First-principles data

| formula | symmetry | method | electronic permittivity in PBEsol |
|---|---|---|---|
| pyrochlore Y2Pt2O7 | - | PBEsol, on the structure from HSE06 | 6.89 |
| GdScO3 | Pnma | PBEsol, on the structure from r²SCAN | 5.06 |
| Ba3Hf2O7 | I4/mmm, No. 139 | PBEsol, on the structure from r²SCANh | 4.55 |